Computed values

crystal & symmetry & case & method & distance from the Mo atom to its nearest neighbour, Se (charge +2) [Å] & displacement of the Mo atom from the lattice site (charge +2) [Å] & distance from the Mo atom to its nearest neighbour, Se (charge +1) [Å] & displacement of the Mo atom from the lattice site (charge +1) [Å] & distance from the Mo atom to its nearest neighbour, Se (charge -1) [Å] & displacement of the Mo atom from the lattice site (charge -1) [Å] \\
\hline
ordered Mg0.25Zn0.75Se & P-43m & Mo_Zn, ordered phase of the alloy & r2SCAN & 2.46 & 0.02 & 2.53 & 0.02 & 2.66 & 0.03 \\